{"compound": "Ba2Ni2O5", "space_group": "Amm2, orthorhombic", "method": "r2SCAN+U", "crystallographic density Dx [g/cm³]": 5.92, "decomposition energy (negative if stable) [meV atom⁻¹]": 68}
{"compound": "lead hafnate", "space_group": "Pnma, orthorhombic", "method": "r2SCAN+rVV10", "crystallographic density Dx [g/cm³]": 9.77, "decomposition energy (negative if stable) [meV atom⁻¹]": 53, "cohesive energy of the solid [eV per atom]": 6.44}
{"compound": "FeAl3O6", "space_group": "Pc", "method": "r²SCAN", "crystallographic density Dx [g/cm³]": 4.35, "decomposition energy (negative if stable) [meV atom⁻¹]": 33, "cohesive energy of the solid [eV per atom]": 6.12}
{"compound": "Cs3Cu2Br5", "space_group": "Cmcm, orthorhombic", "method": "r2SCAN+rVV10", "crystallographic density Dx [g/cm³]": 4.34, "decomposition energy (negative if stable) [meV atom⁻¹]": 21, "cohesive energy of the solid [eV per atom]": 3.17}
{"compound": "titanium tribromide", "space_group": "R-3c, rhombohedral", "method": "r2SCAN+rVV10", "crystallographic density Dx [g/cm³]": 4.55, "decomposition energy (negative if stable) [meV atom⁻¹]": 85, "cohesive energy of the solid [eV per atom]": 3.70, "experiment": "TiBr3 (phase not stated): density 4.4 g/cm³, cohesive energy 3.41 eV per atom (heats of formation)"}
{"compound": "BaSrFe2O6", "space_group": "R-3m, rhombohedral", "method": "PBE+U", "crystallographic density Dx [g/cm³]": 5.54, "N(EF) [per eV per atom]": 0.13}
{"compound": "CaH(NH2)", "space_group": "Pnma, orthorhombic", "method": "r²SCAN", "crystallographic density Dx [g/cm³]": 1.73, "decomposition energy (negative if stable) [meV atom⁻¹]": 63, "cohesive energy of the solid [eV per atom]": 3.39}
{"compound": "Be2AlF7", "space_group": "C2/m, monoclinic", "method": "r²SCAN", "crystallographic density Dx [g/cm³]": 2.13, "decomposition energy (negative if stable) [meV atom⁻¹]": 33, "cohesive energy of the solid [eV per atom]": 5.35}
{"compound": "wurtz-stannite Ag2HgGeS4", "space_group": "Pmn21", "method": "r²SCAN", "crystallographic density Dx [g/cm³]": 5.54, "decomposition energy (negative if stable) [meV atom⁻¹]": -6, "cohesive energy of the solid [eV per atom]": 3.03, "experiment": "Ag2HgGeS4 (orthorhombic): density 5.629 g/cm³ (X-ray density)"}
{"compound": "Cs2AgCoI6", "space_group": "Fm-3m, cubic", "system": "NM calculation", "method": "r²SCAN", "crystallographic density Dx [g/cm³]": 5.35, "cohesive energy of the solid [eV per atom]": 2.45}
{"compound": "SrMnNiP2", "space_group": "P4/nmm, tetragonal", "method": "r²SCAN", "crystallographic density Dx [g/cm³]": 4.79, "cohesive energy of the solid [eV per atom]": 4.21, "N(EF) [per eV per atom]": 0.37}
{"compound": "HfRuRh2", "space_group": "P3121, trigonal", "method": "r²SCAN", "crystallographic density Dx [g/cm³]": 13.39, "decomposition energy (negative if stable) [meV atom⁻¹]": 93, "cohesive energy of the solid [eV per atom]": 6.46, "N(EF) [per eV per atom]": 1.14}
{"compound": "manganese(II) oxide", "space_group": "P42/mnm, tetragonal", "method": "GGA-PBE", "crystallographic density Dx [g/cm³]": 4.37, "decomposition energy (negative if stable) [meV atom⁻¹]": 69, "cohesive energy of the solid [eV per atom]": 4.85, "experiment": "MnO (Fm-3m): cohesive energy 219 kcal/mol (six-coordinate structure); MnO (manganosite, Fm-3m): density 5.365 g/cm³ (from cell volume)"}
{"compound": "Ba3Sr2Cl9", "space_group": "P-4, tetragonal", "system": "NM calculation", "method": "r2SCAN+rVV10", "crystallographic density Dx [g/cm³]": 3.49, "cohesive energy of the solid [eV per atom]": 4.42}
{"compound": "GdLu2AlC", "space_group": "P4/mmm, tetragonal", "method": "r²SCAN", "crystallographic density Dx [g/cm³]": 8.21, "decomposition energy (negative if stable) [meV atom⁻¹]": 16, "cohesive energy of the solid [eV per atom]": 5.27, "N(EF) [per eV per atom]": 0.14}
{"compound": "LuIrIn5", "space_group": "I4mm", "system": "no spin", "method": "r²SCAN", "crystallographic density Dx [g/cm³]": 9.74, "cohesive energy of the solid [eV per atom]": 3.68, "N(EF) [per eV per atom]": 0.455}